{"formula": "methylated a-SiO2 slab modeling SiOCH, bearing 2.8 Si-CH3 groups and 1.4 OH groups per nm²", "case": "reaction HCOOH → O2CH* + H* (by O-H scission, opening one of the surface's Si-O bonds), 1.45 nm² cell, gas at 10 Pa", "xc": "transition-state theory on r2SCAN+rVV10", "remark": "this method missed its lab check on sticking probabilities; one patch of a glass that a learned potential made; the product can fall back, so it assumes a further step that takes 1 s; the slab may have a lower form; with estimated vibrations", "log10 of the net rate per site in s⁻¹, ignoring competing reactions (150 °C)": -17.7, "log10 of the net rate per site in s⁻¹, ignoring competing reactions (250 °C)": -17.1, "log10 of the net rate per site in s⁻¹, ignoring competing reactions (350 °C)": -16.7, "log10 of the net rate per site in s⁻¹, ignoring competing reactions (450 °C)": -16.3}
{"formula": "the reaction H2O* + I* → HI* + OH* on Ni/Si-terminated NiSi(111)", "xc": "r2SCAN+rVV10//rev-vdW-DF2", "remark": "the same calculation in rev-vdW-DF2 missed its lab check", "activation barrier from the separately adsorbed reactants [eV]": 0.76}
{"formula": "cubic Ir", "sg": "No. 225", "case": "randomly distributed substitutional P on Ir sites, 2.9 per 100 lattice sites", "xc": "PBEsol", "density of states at the Fermi level [states/(eV atom)]": 0.90}
{"formula": "H-loss channel forming W(O)H⁻ in DEA to gaseous W(O)H2", "xc": "r2SCAN-D4//ωB97X-D3(BJ)", "remark": "not checked against measurements", "thermochemical threshold energy at 0 K [eV]": 2.01}
{"formula": "e + GaCl3(C2H4) → Cl + GaCl2(C2H4)+ + 2e (dissociative ionization, gas phase)", "xc": "ωB97M-V//ωB97X-D3(BJ)", "remark": "not checked against measurements", "thermochemical threshold energy at 0 K [eV]": 11.23}
{"formula": "zincite (OZn)", "case": "Mg at the Zn position (Mg_Zn), neutral, 1e20 defects/cm³", "xc": "HSE06 (partly with r2SCAN force constants) + T-matrix and Boltzmann transport", "remark": "the same calculation in r2SCAN missed its lab check; the longest shear waves are probably too slow", "mean phonon-defect scattering rate from the mass change alone (0.5 THz) [ns⁻¹]": 0.0042, "mean phonon-defect scattering rate from the mass change alone (1 THz) [ns⁻¹]": 0.060}
{"formula": "amorphous InGaZnO4", "case": "Ga atom (neighbours O at 1.91, 1.93, 2.05, 2.07 and 2.13 Å; H at 1.62 Å; nearest metal In at 2.97 Å; 1.62 Å from the defect) at an O vacancy holding one H (charge -1; as H on metal; the missing O was bonded to 3 In and 1 Ga; nearest metals In at 1.6 Å, In at 1.8 Å, In at 2.2 Å, Zn at 3.5 Å and Ga at 3.6 Å)", "xc": "LAK on r2SCAN geometries", "remark": "such values missed their lab check; a learned potential made the glass; metals trap two of the electrons, and in HSE06 such forms are almost never as stable as charge +1; the sign means little, as η is near 1", "quadrupole coupling C_Q of ⁷¹Ga [MHz]": 19.5, "field-gradient asymmetry η": 0.98}
{"formula": "sinoite (N2OSi2)", "case": "vacant N site (Va_N), charge 0, spin 1/2, about C1 symmetry, nucleus: Si with 1 O at 1.62 Å and 2 N at 1.72 to 1.74 Å, with the most spin", "xc": "HSE06", "remark": "a lower, rearranged state exists; the state is in doubt; the isotropic part lacks core polarization", "principal ²⁹Si hyperfine value (smallest in size) [MHz]": -628, "principal ²⁹Si hyperfine value (middle in size) [MHz]": -630, "principal ²⁹Si hyperfine value (largest in size) [MHz]": -763}
{"formula": "RuO3(ads) → RuO2(ads) + O(ads) on Ru(0001) at a C precoverage of 3.9 nm⁻²", "case": "1.02 nm² cell", "xc": "harmonic transition-state theory on rev-vdW-DF2", "remark": "this method missed its lab check on clean surfaces' barriers; the layer rearranges into a higher form than its reference, and a lower one may exist; the search may have missed a lower arrangement of the layer", "log10 of the backward rate constant in s⁻¹ (300 °C, per site at unit coverages)": 6.1}
{"formula": "the gas-phase ion-pair formation e⁻ + AlMe2(SiMe3) → AlMe2⁺ + SiMe3⁻ + e⁻", "xc": "r2SCAN-D4//ωB97X-D3(BJ)", "remark": "not checked against measurements", "thermochemical threshold energy at 0 K [eV]": 8.27}
{"formula": "Σ29 (730)[001] symmetric tilt grain boundary in fcc Al", "xc": "r2SCAN", "remark": "this method missed its lab check", "grain boundary energy [J/m²]": 0.713, "excess volume per area [Å]": 0.48}
{"formula": "amorphous Al2O3 with 7.2 OH per nm²", "case": "reaction O-H* + Ru(cymene)(chd) → O-Ru(cymene)(chd·H)* (Ru(cymene)(chd) = (1,3-cyclohexadiene)(p-cymene)ruthenium), 1.11 nm² cell", "xc": "r2SCAN+rVV10", "remark": "this method missed its lab check on barriers; a lower path may exist; crowded by its periodic images; one patch of a glass that a learned potential made; the saddle may be that of another motion; the slab has a lower form", "transition-state energy (relative to the separated reactants) [eV]": -0.25}
{"formula": "Si(100)-(2×1), with one H on each dimer atom", "case": "etch step (*O)2(*SiH)SiH + HCl(g) → (*O)(*SiH)SiHCl + *OH (HCl breaking the Si-O back bond; O inserted in two of its back bonds), 1.18 nm² cell", "xc": "r2SCAN+rVV10", "remark": "its k-points omit Γ, so the gap may be too wide", "highest occupied level of the slab (before the step, relative to vacuum) [eV]": -5.26, "lowest unoccupied level of the slab (before the step, relative to vacuum) [eV]": -3.48}
{"formula": "T-phase (P4mm) KNbO3 (001) layer between two grounded Ag (001) contacts", "case": "16 cation planes thick, ending in NbO2 below and KO above, fcc Ag strained to fit the film, abrupt single-domain model, polarized toward the top interface", "xc": "LDA on r2SCAN+rVV10 geometries", "remark": "the same calculation in HSE06 missed its lab check; sensitive to the k-mesh; carriers spilled into the film in r2SCAN+rVV10, so barriers and fields reflect a pinned band edge, not the interface", "electron barrier (interface that the polarization points away from) [eV]": -0.60, "electron barrier (interface that the polarization points toward) [eV]": 0.53, "hole barrier (interface that the polarization points away from) [eV]": 2.13, "hole barrier (interface that the polarization points toward) [eV]": 1.00}
{"formula": "adsorbed AlCl4 on Al-terminated RuAl(100)", "xc": "rev-vdW-DF2", "remark": "this method missed its lab check", "formation energy (against Al(s), HCl(g) and H2(g)) [eV]": -7.52}
{"formula": "an isolated pair of neutral Ba and Ta atoms", "case": "lowest electronic state found, relative to the separate atoms", "xc": "scalar-relativistic LDA", "remark": "not checked against measurements; lacks spin-orbit coupling, which matters here", "interaction energy (1.2 Å apart) [eV]": 129.2, "interaction energy (1.3 Å apart) [eV]": 85.45, "interaction energy (1.4 Å apart) [eV]": 55.79, "interaction energy (1.5 Å apart) [eV]": 36.24, "interaction energy (1.6 Å apart) [eV]": 22.98, "interaction energy (1.8 Å apart) [eV]": 8.249}
{"formula": "Pt(CH3)3Cp adsorbed on Si-terminated PtSi(011) (axes b < a < c)", "xc": "optB88-vdW//rev-vdW-DF2", "remark": "the same calculation in rev-vdW-DF2 missed its lab check", "formation energy (against Pt(CH3)3Cp(g)) [eV]": -0.91, "formation energy (against Pt(s), CH4(g) and H2(g)) [eV]": 8.39}
{"formula": "gas-phase reaction Mg(mmp)2 → Mg(mmp) + mmp", "case": "mmp: 1-methoxy-2-methyl-2-propoxo", "xc": "ωB97M(2)//PBE0-D3(BJ)", "remark": "not checked against measurements", "bond dissociation enthalpy at 298 K [kJ/mol]": 481.6}
{"formula": "second transition state in the aqueous cleavage of the Al-O bond of [Al(OH)3-OSi(OH)3]⁻ (a cluster model of a silicate of Al) by F⁻", "case": "3 further explicit waters, etchant at 1 mol/L, a path on which the metal first binds the new group; at this point: Al-O breaks", "xc": "ωB97M-V/SMD//B3LYP-D4", "remark": "continuum solvation is poor at so high a charge", "Al-O Wiberg bond order (bond to the leaving group)": 0.12, "intrinsic atomic orbital charge on the central Al [e]": 1.50, "intrinsic atomic orbital charge on the leaving O [e]": -1.04}
{"formula": "monoclinic HfO2", "sg": "No. 14", "case": "Os at the Hf position (Os_Hf), net spin 3 μB at charge +1 and 2 μB at charge 0", "xc": "DD-r2SCAN", "remark": "the host also self-traps holes; such values missed their lab check", "vertical emission energy if radiative (hole capture at charge 0) [eV]": 2.22, "vertical photoionization energy (hole release from charge +1) [eV]": 3.97}
{"formula": "a free-standing (001) film of 6 cation layers cut from polar orthorhombic (Pca21) ZrO2", "case": "polar axis c, with 3 H2O taken up on each face and 1 × (H⁺ taken off on the positive face and H⁺ added on the negative face) per 27 Å² cell", "xc": "r2SCAN+rVV10", "remark": "not checked against measurements", "mean cation Bader charge in cation layer 1 (counted from the polarization's positive face) [e]": 2.69, "mean cation Bader charge in cation layer 2 (counted from the polarization's positive face) [e]": 2.68, "mean cation Bader charge in cation layer 3 (counted from the polarization's positive face) [e]": 2.68, "mean cation Bader charge in cation layer 4 (counted from the polarization's positive face) [e]": 2.68, "mean cation Bader charge in cation layer 5 (counted from the polarization's positive face) [e]": 2.68, "mean cation Bader charge in cation layer 6 (counted from the polarization's positive face) [e]": 2.70}
{"formula": "4H-SiC", "sg": "P63mc", "case": "Al on Si's site next to interstitial O, 4H polytype, charge 0, spin 1/2, on the quasi-cubic site of Si, about Cs symmetry, nucleus: O with 1 C at 1.37 Å, 1 Si at 1.67 Å and 1 Al at 1.86 Å, part of the defect, 1.37 Å from the atom with the most spin", "xc": "DD-PBE0 on HSE06 geometries", "isotropic ¹⁷O hyperfine coupling a [MHz]": -15.9, "axial ¹⁷O hyperfine coupling b (A∥ = a + 2b) [MHz]": -14.6, "quadrupole coupling eQVzz/h of ¹⁷O [MHz]": 8.05, "net spin on the atom (in its Voronoi cell) [electrons]": 0.081}
{"formula": "Al-terminated θ-CuAl2(110)/O/Al2-terminated θ-CuAl2(110) junction with 27.8 O atoms/nm²", "case": "listed from the bottom up, close-packed rows parallel", "xc": "PBEsol", "remark": "the same calculation in r2SCAN missed its lab check; an idealized interface; the parted faces rebuild; a lower structure may exist", "work of separation (at the weakest cut) [J/m²]": 1.93}
{"formula": "TS1 for Si–Ge bond cleavage in SiH(SiH3)2-GeH3 (SiGe cluster model) by aqueous OH⁻", "case": "3 further explicit waters, etchant at 1 mol/L, associative path; at this point: Si-O forms", "xc": "B3LYP-D4/C-PCM", "Si-Ge distance (bond to the leaving group) [Å]": 2.448, "magnitude of the imaginary frequency [cm-1]": 105, "Si-O distance (forming bond) [Å]": 2.387, "angle between the forming bond and the bond to the leaving group [degrees]": 176}
{"formula": "gaseous Co(SiCl3)(CO)2⁺", "case": "doublet, cation of: dicarbonyl(trichlorosilyl)cobalt", "xc": "ωB97X-D3(BJ)", "zero-point energy [eV]": 0.633}
{"formula": "gaseous COF2", "case": "name: carbonyl fluoride", "xc": "PBE0-D3(BJ)//ωB97X-D3(BJ)", "remark": "not checked against measurements", "adiabatic electron affinity [eV]": 0.08, "anion vertical detachment energy [eV]": 2.14}
{"formula": "•Ge≡Ge3 defect near the GeO2/Ge(001) interface", "case": "1.5 Å into the Ge from interface 2, total charge 0, reaction: Ge• + H2 → Ge-H + H", "xc": "LC-ωPBE + transition-state theory with a kT/h prefactor", "remark": "one path at one site in one model; the released atom ends up bonded, not free; more than one step, with one saddle converged; not checked against measurements", "log10 of the zero-point-corrected forward rate per second (at 125 °C)": -5.1, "log10 of the zero-point-corrected forward rate per second (at 400 °C)": 2.5}
{"formula": "decomposition of HCHO* to CH2* and O* on the Sc/Si-terminated (010) surface of ScSi indexed with c < a < b", "xc": "harmonic transition-state theory on optB88-vdW//rev-vdW-DF2", "remark": "the same calculation in rev-vdW-DF2 missed its lab check on barriers", "log10 of the forward rate constant in s⁻¹ (200 °C)": 2.1, "log10 of the forward rate constant in s⁻¹ (300 °C)": 4.1, "log10 of the forward rate constant in s⁻¹ (400 °C)": 5.5, "log10 of the reaction probability per collision from the gas (300 °C)": 0.0}
{"formula": "interstitial O2 in amorphous In-Ga-O (In:Ga = 2:1)", "case": "at a site beside a void where it rests at charge 0 as a triplet O2 molecule, with O bonded to Ga at 2.33 Å, and O bonded to In at 2.41 Å", "xc": "DD-PBE0", "remark": "a learned potential made the glass; not checked against measurements, and a related check on crystals missed; one site in one model; includes a lasting rearrangement of the glass", "effective correlation energy U [eV]": 1.01}
{"formula": "Pmmn Cu3Al(100) with 7.6 O atoms per nm², deposited at random and annealed", "case": "mean of 2 samples, 92 Å² surface cell, with the a axis shorter than b", "xc": "r2SCAN", "remark": "not checked against measurements", "fraction of reflected electrons that keep their in-plane wavevector": 0.39, "fraction of electrons reflected into another band": 0.58}
{"formula": "gaseous Mo(Me-amd)", "case": "name: (N,N'-dimethylacetamidinato)molybdenum", "xc": "CCSD(T)//ωB97X-D3(BJ)", "remark": "not checked against measurements; a ground state's spin is unsure", "adiabatic electron affinity [eV]": 0.52, "anion vertical detachment energy [eV]": 0.77}
{"formula": "Hf0.5Zr0.5O2:(In,Ta) in the polar Pca2₁ phase, on 12.5% and 12.5% of cation sites respectively", "case": "stress-free, one quasi-random Hf12Zr12In4Ta4O64 cell", "xc": "r2SCAN", "remark": "not checked against measurements", "mean optical permittivity": 4.92}